Computed values

[PBE] Cu2FeS4 (space group P-42m): net moment = 0.0 μB per atom